## Hf on Si's site near the interface of orthorhombic Hf0.5Zr0.5O2(100) on amorphous SiO2, 1.2 Å into the amorphous SiO2 from interface 2, at a site bonded to 4 O
TASK results
remark: one site in one model; its rebonding leaves an atom further out short of a bond; involves a charge at which the stack's own anions bond to each other; the same calculation in HSE06 missed its lab check
transition level above valence band of orthorhombic Hf0.5Zr0.5O2 (+2/0): 0.47 eV

## an O vacancy with 2 N in place of 2 O beside it near the interface of orthorhombic Hf0.5Zr0.5O2(100) on amorphous Al2O3, 0.0 Å into the amorphous Al2O3 from interface 1
HISS results
remark: one site in one model; involves a charge at which two N have bonded as N2 or its anion; includes a wider rearrangement of the stack; the same calculation in HSE06 missed its lab check
transition level above valence band of orthorhombic Hf0.5Zr0.5O2 (+4/+2): 2.91 eV